Q: What does LDA give for (Lu, F)-codoped TiO2 in the α-PbO2 structure (1 Lu_Ti + 1 F_O in 16 f.u.) (minimum-energy configuration among those examined, at zero applied stress) (remark: the same calculation in r2SCAN+rVV10 missed its lab check; the rutile cell can't hold a distortion that may lower it; these methods wrongly put other TiO2 phases below rutile; the α-PbO2-type cell's phonons weren't tested)?
A: The E − E_rutile is -34.0 meV per formula unit.

Task: estimate the PBEsol result for anatase TiO2 with 1 Dy for Ti and 1 Ta for Ti in 16 formula units (lowest arrangement found, stress-free) (remark: the same calculation in r2SCAN+rVV10 missed its lab check; the rutile cell can't hold a distortion that may lower it; these methods wrongly put other TiO2 phases below rutile).
Answer: E − E_rutile -52.2 meV per formula unit